Simulation summary

## ordered Mg0.5Zn0.5Hf2N3I (I4/mmm)
PW91 results
energy of mixing from MgHf2N3I and ZnHf2N3I in the P4/mmm structure: -1.020 meV/atom